First-principles data

| compound | space group | theory | result |
|---|---|---|---|
| cubic TiTa2Nb | Fm-3m | r2SCAN meta-GGA | ε2^inter(3 eV) 17; ε2^inter(5 eV) 14 |
| orthorhombic BaAg10In2 | Fmmm | r2SCAN meta-GGA | ε2^inter(3 eV) 3.9; ε2^inter(5 eV) 4.5 |
| tetragonal La2Pt3Ga4Al | P-4m2 | r2SCAN meta-GGA | ε2^inter(0.5 eV) 60; ε2^inter(0.75 eV) 40; ε2^inter(1 eV) 29; ε2^inter(1.25 eV) 22; ε2^inter(1.5 eV) 24; ε2^inter(2 eV) 14 |
| rhombohedral La6CoRhPt2 | R3 | r2SCAN meta-GGA | ε2^inter(3 eV) 11; ε2^inter(5 eV) 7.9 |
| orthorhombic Y6Ni2Pd | Immm | r2SCAN meta-GGA | ε2^inter(3 eV) 10; ε2^inter(5 eV) 5.6 |
| hexagonal Fe6ZnGe6 | P6/mmm | r2SCAN meta-GGA | ε2^inter(3 eV) 18; ε2^inter(5 eV) 13 |
| monoclinic Pt2Zn | C2/m | r2SCAN meta-GGA | ε2^inter(3 eV) 15; ε2^inter(5 eV) 5.9 |
| orthorhombic Hf2Ru3Ir3 | Pmmm | r2SCAN meta-GGA | ε2^inter(3 eV) 15; ε2^inter(5 eV) 14 |
| orthorhombic NbMoB2 | Pmc21 | r2SCAN meta-GGA | ε2^inter(0.5 eV) 77; ε2^inter(0.75 eV) 60; ε2^inter(1 eV) 32; ε2^inter(1.25 eV) 27; ε2^inter(1.5 eV) 22; ε2^inter(2 eV) 19 |
| cubic La4MgNi | F-43m | r2SCAN meta-GGA | ε2^inter(3 eV) 11; ε2^inter(5 eV) 3.6 |
| Y5MgSe6 | C2/m | r2SCAN meta-GGA | ε2^inter(0.5 eV) 87; ε2^inter(0.75 eV) 50; ε2^inter(1 eV) 18; ε2^inter(1.25 eV) 10; ε2^inter(1.5 eV) 6.0; ε2^inter(2 eV) 2.6 |
| tetragonal Sr2Cu3As4 | P-4m2 | r2SCAN meta-GGA | ε2^inter(0.5 eV) 24; ε2^inter(0.75 eV) 9.9; ε2^inter(1 eV) 7.3; ε2^inter(1.25 eV) 8.4; ε2^inter(1.5 eV) 12; ε2^inter(2 eV) 16 |